Q: What does WC give for Hf3CrAl2C2 (P3m1) (remark: doubtful: the average over energy may be far from the value at the Fermi level itself, and can even change the other way)?
A: The mean density of states in a window of roughly ±0.2 eV centred on E_F is 0.455 states/eV per atom.

Task: estimate the optPBE-vdW result for intermetallic Sc4RuCo (P4/mmm).
Answer: magnetization M 0.1 μ_B/atom

Q: What does PBEsol give for the cesium sodium titanium chloride Cs2NaTiCl6 (Fm-3m) (at 1.5 GPa) (remark: doubtful: the average over energy may be far from the value at the Fermi level itself, and can even change the other way)?
A: The mean density of states in a window of roughly ±0.2 eV centred on E_F is 0.703 states/eV per atom.

Task: estimate the PBEsol result for the scandium cobalt iridium boride Sc2Co3Ir3B4 (P6/mmm).
Answer: magnetization M 0.0 μ_B/atom

Task: estimate the MACE-MPA-0 (machine-learned potential) result for the calcium yttrium sulfide Ca2YS3 (P-3m1).
Answer: formation enthalpy -2.1 eV/atom

Task: estimate the HSE06 result for NaCu2LaAs2 (P-3m1) (on the lattice of NaCu2LaP2).
Answer: mean density of states in a window of roughly ±0.2 eV centred on E_F 0.086 states/eV per atom

Q: What does PBEsol give for SrIn (R-3m) (started as R-3m)?
A: The formation enthalpy is -0.3 eV/atom.

Task: estimate the r2SCAN+rVV10 result for Hf2FeSi (Cmcm).
Answer: magnetization M 0.2 μ_B/atom

Q: What does rev-vdW-DF2 give for MoRu3Ni2 (Amm2)?
A: The mean density of states in a window of roughly ±0.2 eV centred on E_F is 1.060 states/eV per atom.

Task: estimate the r2SCAN+D3(BJ) result for C28H20N2O2S2 (P21/c) (at 0.5 GPa) (remark: without LO-TO splitting).
Answer: ω_max(Γ) 3236 cm^-1

Task: estimate the r²SCAN result for the indium copper titanium sulfide In2CuTiS4 (Amm2).
Answer: formation enthalpy -0.7 eV/atom

Task: estimate the N12 result for C14H14N4Se6 (P-1).
Answer: mean density of states in a window of roughly ±0.4 eV centred on E_F 0.139 states/eV per atom

Q: What does BLYP give for LaInSeTe (R3m)?
A: The hole effective mass (harmonic mean over directions) is 0.373 m₀, the Voigt–Reuss–Hill shear modulus is 11.81 GPa, the aggregate Young's modulus Y (VRH) is 29.18 GPa, the elastic modulus C11 is 45.63 GPa and the elastic modulus C12 is 13.17 GPa.

Task: estimate the PBEsol result for the magnesium cadmium zinc selenide MgCdZn4Se6 (P3m1) (ε_[1-100] = -2.25%, uniaxial).
Answer: electron band mass 0.10 m₀

Task: estimate the PBEsol result for intermetallic HfTiCoIn (P4mm) (ε_[110] = -1%, uniaxial).
Answer: a-axis length 2.943 Å, cell parameter along the c axis 7.734 Å, crystal density 9.916 g/cm^3, average nearest-neighbour interatomic distance 2.673 Å, shortest Co–neighbor distance in the first coordination shell 2.526 Å and largest Co–ligand distance in the first coordination shell 2.943 Å

Q: What does PBEsol give for Pb4GeS2Se3 (R-3m) (-1% biaxial strain in the (11-20) plane)?
A: The V/N is 26 Å³/atom.

Q: What does PET-MAD-S 1.6 (machine-learned potential) give for the silver copper aluminum selenide Ag2CuAlSe4 (I-4)?
A: The elastic modulus C44 is 10.29 GPa, the Poisson's ratio ν_H in the Hill approximation is 0.434, the longitudinal wave speed c_L in a polycrystal is 3.523 km/s, the shear sound speed (polycrystalline) is 1.200 km/s and the θ_D^el is 141.2 K.

Q: What does LDA give for intermetallic Hf8NiCu3 (P4/mmm) (remark: doubtful: it includes the strain energy of another functional's geometry)?
A: The formation enthalpy is -0.2 eV/atom.

Q: What does PBEsol give for KAlSiO4 (I-4) (-1.5% (001) biaxial strain, out-of-plane dimension fixed)?
A: The onset energy of strong light absorption (abs. coeff. 10/μm) is 6.721 eV, the R(589 nm) is 5.251 %, the RI at 589 nm is 1.595, the 589 nm extinction coefficient is 0.000, the RI at 193 nm is 1.908 and the 193 nm extinction coefficient is 0.100.
As measured, unstrained KAlSiO4 (kaliophilite) has a refractive index of 1.532 (at 589 nm).

Q: What does SOGGA give for Cu4CdHgSn2Te8 (Amm2) (at 2 GPa)?
A: The V/N is 28 Å³/atom.

Q: What does MN15-L give for the cesium silver iridium chloride Cs2AgIrCl6 (Fm-3m)?
A: The electron band mass is 0.43 m₀.

Task: estimate the HSE06 result for NaCl-type SrO.
Answer: electron band mass 0.50 m₀
In experiments on it, the electron mass is 0.77 m_e (polaron, Hall mobility).

Q: What does r²SCAN give for intermetallic Zr4Ti2TaBi (Amm2)?
A: The formation enthalpy is 0.0 eV/atom.

Q: What does r²SCAN give for the titanium indium gallium nitride Ti9In2GaN3 (P-3m1)?
A: The calculated VBM–CBM gap is 0.0 eV.